According to DD-PBE0 on HSE06 geometries, Sc_Hf in ferroelectric orthorhombic HfO2 (charge +1, spin 1, about C1 symmetry, nucleus: Sc with 7 O at 2.08 to 2.28 Å, part of the defect, 2.15 Å from the atom with the most spin) (remark: not checked against measurements; a lower, rearranged state exists; the electron may be partly the host's own; the sign means little, as η is near 1) has a quadrupole coupling eQVzz/h of ⁴⁵Sc of -14.5 MHz. At the DD-PBE0 on HSE06 geometries level, Sc_C in C (Fd-3m) (charge 0, spin 1/2, about Cs symmetry, nucleus: Sc with 12 C at 1.86 to 2.64 Å, part of the defect, 1.86 Å from the atom with the most spin) (remark: not checked against measurements) shows a quadrupole coupling eQVzz/h of ⁴⁵Sc of 13.9 MHz. At the DD-PBE0 on HSE06 geometries level, the (Sc_Al–C_N) defect complex in AlN (charge 0, spin 1/2, about C3v symmetry, nucleus: Sc with 3 N at 2.04 to 2.05 Å and 1 C at 2.12 Å, part of the defect, 2.12 Å from the atom with the most spin) (remark: not checked against measurements) shows a quadrupole coupling eQVzz/h of ⁴⁵Sc of -27.2 MHz. At the DD-PBE0 on HSE06 geometries level, the (Vac_N–Sc_Ga) defect complex in GaN (charge -1, spin 1, about Cs symmetry, nucleus: Sc with 3 N at 2.11 to 2.13 Å, part of the defect and with the most spin) (remark: not checked against measurements; the ground state is unsure; the sign means little, as η is near 1) shows a quadrupole coupling eQVzz/h of ⁴⁵Sc of -10.0 MHz.